Calculated properties

Calculations on monoclinic In₆PSb₄As in C2 with HSE06 (remark: doubtful: it includes the strain energy of another functional's geometry) yield an enthalpy of mixing ΔH_mix from the C222 end members In₆PAs₅ and In₆PSb₅ of 4.105 meV/atom.